First-principles data

Si-I, In_Si-Cr_i pair, charge +1, spin 2, about Cs symmetry, nucleus: In with 4 Si at 2.45 to 2.68 Å and 1 Cr at 2.61 Å, part of the defect, 2.61 Å from the atom with the most spin
functional: HSE06 hybrid DFT
net spin on the atom (in its Voronoi cell): -0.039 electrons
net s spin on the atom (in its PAW sphere): -0.005 electrons
net p spin on the atom (in its PAW sphere): -0.064 electrons
net d spin on the atom (in its PAW sphere): 0.004 electrons

monoclinic HfO2, Br_O, charge +2, spin 1/2, on the O site with 3 Hf at a mean 2.08 Å, about C1 symmetry, nucleus: Hf with 7 O at 2.04 to 2.30 Å, 2.12 Å from the atom with the most spin
functional: r²SCAN on HSE06 geometries
remark: this charge is never the stable one
net spin on the atom (in its Voronoi cell): -0.008 electrons